DFT results

1. B-doped Ir(111) (one substitutional dopant, site 4.4 Å below the surface), B displaced from the lattice site after relaxation: rev-vdW-DF2 (remark: this method missed its lab check on pure metals) E_form(B_Ir) with respect to BH3(g) − 3/2 H2(g) and solid Ir 0.70 eV
2. P in place of one Ti atom in the top plane of the Si/Ti-terminated C54-TiSi2(131) surface, indices refer to a cell with a < b < c: BEEF-vdW on rescaled rev-vdW-DF2 geometries (remark: the same calculation in rev-vdW-DF2 missed its lab check on pure metals; metastable, as the impurity lies lower away from the site) E_form(P_Ti) with respect to PH3(g) − 3/2 H2(g) and solid Ti 1.03 eV, segregation energy ΔE_seg referenced to a like site 4.6 Å beneath the surface (negative values favour this site) -2.58 eV
3. In-doped Mo(100) (one substitutional dopant, site 1.4 Å below the surface): rev-vdW-DF2 (remark: this method missed its lab check on pure metals) E_form(In_Mo) with respect to InH3(g) − 3/2 H2(g) and solid Mo -1.44 eV, segregation energy ΔE_seg referenced to a like site 4.6 Å beneath the surface (negative values favour this site) -0.72 eV
4. Cu(111) with one top-layer Cu atom replaced by Mg: r2SCAN+rVV10 on rescaled rev-vdW-DF2 geometries (remark: the same calculation in rev-vdW-DF2 missed its lab check on pure metals) Mg_Cu defect formation energy with chemical potentials from solid Mg and solid Cu -0.58 eV, segregation energy ΔE_seg referenced to a like site 4.1 Å beneath the surface (negative values favour this site) -0.67 eV
5. Ga_Ni defect 0.3 Å beneath the Ni/Si-terminated (111) surface of NiSi, cell edges b₀ < a₀ < c₀, Ga sits off the site in the optimized structure: RPBE on rescaled rev-vdW-DF2 geometries (remark: the same calculation in rev-vdW-DF2 missed its lab check on pure metals) E_f(Ga_Ni) vs. GaH3(g) − 3/2 H2(g) and FM solid Ni -0.42 eV, segregation energy ΔE_seg referenced to a like site 4.0 Å beneath the surface (negative values favour this site) -1.53 eV
6. Si-terminated TaSi2(10-12) with one Ta atom 0.8 Å below the surface replaced by Mo: r2SCAN+rVV10 on rescaled rev-vdW-DF2 geometries (remark: the same calculation in rev-vdW-DF2 missed its lab check on pure metals) Mo_Ta defect formation energy with chemical potentials from solid Mo and solid Ta -0.05 eV, segregation energy ΔE_seg referenced to a like site 4.2 Å beneath the surface (negative values favour this site) -0.25 eV
7. one antimony atom replacing titanium at a lattice site 4.2 Å below the terminating aluminum layer of the gamma-phase TiAl (110) surface, indexed on the four-atom unit cell: RPBE on rescaled rev-vdW-DF2 geometries (remark: the same calculation in rev-vdW-DF2 missed its lab check on pure metals) E_form(Sb_Ti) with respect to SbH3(g) − 3/2 H2(g) and solid Ti 0.01 eV
8. Zn in place of one Si atom 0.6 Å below the Si-terminated hexagonal MoSi2(10-11) surface: BEEF-vdW on rescaled rev-vdW-DF2 geometries (remark: the same calculation in rev-vdW-DF2 missed its lab check on pure metals) Zn_Si defect formation energy with chemical potentials from solid Zn and solid Si 0.35 eV, segregation energy ΔE_seg referenced to a like site 4.5 Å beneath the surface (negative values favour this site) -0.65 eV
9. substitutional Hf at the Co site 4.1 Å below the Al/Co-terminated CoAl(110) surface: r2SCAN+rVV10 on rescaled rev-vdW-DF2 geometries (remark: the same calculation in rev-vdW-DF2 missed its lab check on pure metals; the slab may have a lower magnetic state) energy to replace one cobalt atom with hafnium, using solid hafnium and ferromagnetic solid cobalt as reservoirs 2.92 eV
10. Ti in place of one Si atom 3.0 Å below the Co/Si-terminated CoSi(100) surface: RPBE on rescaled rev-vdW-DF2 geometries (remark: the same calculation in rev-vdW-DF2 missed its lab check on pure metals; the clean slab may be magnetic) Ti_Si defect formation energy with chemical potentials from solid Ti and solid Si 0.18 eV
11. substitutional Mg on one Si site 4.5 Å below the Si-terminated CoSi2(111) surface: RPBE on rescaled rev-vdW-DF2 geometries (remark: the same calculation in rev-vdW-DF2 missed its lab check on pure metals; the thin clean slab is slightly more stable with its upper planes slid) Mg_Si defect formation energy with chemical potentials from solid Mg and solid Si 1.25 eV, segregation energy ΔE_seg referenced to a like site 6.1 Å beneath the surface (negative values favour this site) 0.02 eV
12. substitutional As at a lattice site 0.7 Å below the stepped Rh(211) surface: rev-vdW-DF2 (remark: this method missed its lab check on pure metals) E_form(As_Rh) with respect to AsH3(g) − 3/2 H2(g) and solid Rh -2.35 eV, segregation energy ΔE_seg referenced to a like site 4.5 Å beneath the surface (negative values favour this site) -1.60 eV
13. Cu in place of one Si atom in the top plane of the Ru/Si-terminated CsCl-type RuSi(110) surface: BEEF-vdW on rescaled rev-vdW-DF2 geometries (remark: the same calculation in rev-vdW-DF2 missed its lab check on pure metals) Cu_Si defect formation energy with chemical potentials from solid Cu and solid Si 1.24 eV, segregation energy ΔE_seg referenced to a like site 4.2 Å beneath the surface (negative values favour this site) -0.11 eV
14. Ta-doped W(110) (one substitutional dopant, site 2.2 Å below the surface): r2SCAN+rVV10 on rescaled rev-vdW-DF2 geometries (remark: the same calculation in rev-vdW-DF2 missed its lab check on pure metals) Ta_W defect formation energy with chemical potentials from solid Ta and solid W -0.49 eV, segregation energy ΔE_seg referenced to a like site 4.4 Å beneath the surface (negative values favour this site) 0.04 eV
15. substitutional Ta at a top-layer Si site of the Si-terminated NbSi2(10-12) surface: rev-vdW-DF2 (remark: this method missed its lab check on pure metals) Ta_Si defect formation energy with chemical potentials from solid Ta and solid Si 2.20 eV, segregation energy ΔE_seg referenced to a like site 4.1 Å beneath the surface (negative values favour this site) 0.39 eV
16. W in place of one Rh atom 0.8 Å below the Si-terminated MnP-type RhSi(011) surface, axes b < a < c: BEEF-vdW on rescaled rev-vdW-DF2 geometries (remark: the same calculation in rev-vdW-DF2 missed its lab check on pure metals) W_Rh defect formation energy with chemical potentials from solid W and solid Rh 2.88 eV, segregation energy ΔE_seg referenced to a like site 3.3 Å beneath the surface (negative values favour this site) 0.51 eV
17. Si-terminated PtSi(011) with one Pt atom 4.0 Å below the surface replaced by Ge, b < a < c setting: BEEF-vdW on rescaled rev-vdW-DF2 geometries (remark: the same calculation in rev-vdW-DF2 missed its lab check on pure metals) Ge_Pt defect formation energy with chemical potentials from solid Ge and solid Pt 3.09 eV
18. Hf-doped Ru(0001) (one substitutional dopant, site 4.2 Å below the surface): BEEF-vdW on rescaled rev-vdW-DF2 geometries (remark: the same calculation in rev-vdW-DF2 missed its lab check on pure metals) Hf_Ru defect formation energy with chemical potentials from solid Hf and solid Ru -0.61 eV
19. Cl in place of one Al atom 5.7 Å below the Al-terminated NiAl(100) surface: RPBE on rescaled rev-vdW-DF2 geometries (remark: the same calculation in rev-vdW-DF2 missed its lab check on pure metals; the clean slab may be magnetic) substitutional formation energy E_f (μ_Cl from gaseous HCl minus 1/2 H2, μ_Al from bulk solid Al) 4.97 eV
20. Si-terminated NiSi2(111) with one Ni atom 3.8 Å below the surface replaced by Mo: RPBE on rescaled rev-vdW-DF2 geometries (remark: the same calculation in rev-vdW-DF2 missed its lab check on pure metals) energy to replace one nickel atom with molybdenum, using solid molybdenum and ferromagnetic solid nickel as reservoirs 1.78 eV
21. P_Al defect 2.2 Å beneath the Al/Rh-terminated (110) surface of RhAl: BEEF-vdW on rescaled rev-vdW-DF2 geometries (remark: the same calculation in rev-vdW-DF2 missed its lab check on pure metals) E_form(P_Al) with respect to PH3(g) − 3/2 H2(g) and solid Al 1.46 eV, segregation energy ΔE_seg referenced to a like site 4.3 Å beneath the surface (negative values favour this site) -0.53 eV
22. Cl in place of one Al atom 4.0 Å below the Al-terminated Al3Ti(110) surface: r2SCAN+rVV10 on rescaled rev-vdW-DF2 geometries (remark: the same calculation in rev-vdW-DF2 missed its lab check on pure metals) substitutional formation energy E_f (μ_Cl from gaseous HCl minus 1/2 H2, μ_Al from bulk solid Al) 1.75 eV
23. Si-terminated IrSi(011) with one Ir atom 3.5 Å below the surface replaced by Sb, b < a < c setting: RPBE on rescaled rev-vdW-DF2 geometries (remark: the same calculation in rev-vdW-DF2 missed its lab check on pure metals; a whole plane shifted sideways, so it may depend on the slab's size; metastable, as a structure with a displaced host atom lies lower) E_form(Sb_Ir) with respect to SbH3(g) − 3/2 H2(g) and solid Ir 1.74 eV
24. substitutional P on one Sc site 2.6 Å below the Sc-terminated ScSi(010) surface, axes c < a < b, P relaxes off the site: rev-vdW-DF2 (remark: this method missed its lab check on pure metals) E_form(P_Sc) with respect to PH3(g) − 3/2 H2(g) and solid Sc 2.46 eV, segregation energy ΔE_seg referenced to a like site 4.8 Å beneath the surface (negative values favour this site) -0.16 eV
25. Pd(100) with one top-layer Pd atom replaced by Hf: rev-vdW-DF2 (remark: this method missed its lab check on pure metals) Hf_Pd defect formation energy with chemical potentials from solid Hf and solid Pd -3.37 eV, segregation energy ΔE_seg referenced to a like site 3.9 Å beneath the surface (negative values favour this site) 0.80 eV
26. Si-for-Ta substitution in amorphous Ta4N5, sample mean, one value per site: r2SCAN (remark: not checked against measurements; a learned potential made the glass) E_f of the substitutional defect relative to bulk Si and bulk Ta 1.14 eV
27. Al on W's site in amorphous W4N, mean over sites: RPBE on r2SCAN geometries (remark: not checked against measurements; a learned potential made the glass) E_f of the substitutional defect relative to bulk Al and bulk W -0.39 eV
28. C in place of one Ni atom 3.8 Å below the Ni-terminated δ-Ni2Si(100) surface, axes b < a < c, C relaxes off the site: r2SCAN+rVV10 on rescaled rev-vdW-DF2 geometries (remark: the same calculation in rev-vdW-DF2 missed its lab check on pure metals; the clean slab may be magnetic) substitutional formation energy (C from CH4(g) − 2 H2(g), Ni to ferromagnetic solid Ni) 4.19 eV
29. substitutional Ga on one Al site 2.8 Å below the Al-terminated RuAl(100) surface: RPBE on rescaled rev-vdW-DF2 geometries (remark: the same calculation in rev-vdW-DF2 missed its lab check on pure metals) E_form(Ga_Al) with respect to GaH3(g) − 3/2 H2(g) and solid Al -0.40 eV, segregation energy ΔE_seg referenced to a like site 5.8 Å beneath the surface (negative values favour this site) 0.00 eV
30. substitutional Mo on one Al site 1.1 Å below the Al-terminated Al3Ta(110) surface: rev-vdW-DF2 (remark: this method missed its lab check on pure metals) Mo_Al defect formation energy with chemical potentials from solid Mo and solid Al 1.08 eV, segregation energy ΔE_seg referenced to a like site 4.0 Å beneath the surface (negative values favour this site) -0.30 eV
31. W-doped Pt(111) (one substitutional dopant, site 2.3 Å below the surface): rev-vdW-DF2 (remark: this method missed its lab check on pure metals) W_Pt defect formation energy with chemical potentials from solid W and solid Pt -2.09 eV
32. Si-terminated ZrSi2(021) with one Zr atom 4.3 Å below the surface replaced by Sb, axes c < a < b: BEEF-vdW on rescaled rev-vdW-DF2 geometries (remark: the same calculation in rev-vdW-DF2 missed its lab check on pure metals) E_form(Sb_Zr) with respect to SbH3(g) − 3/2 H2(g) and solid Zr 3.82 eV